Crystal  Space group  Functional  RI at 589 nm (vibration direction 10° from a)  Principal refractive index at 589 nm (36° from b)  n (λ = 589 nm, E at 17° to c)
C10H7ClN4  P-1  r2SCAN+rVV10 shifted to the HSE06 gap  1.55  2.07  2.35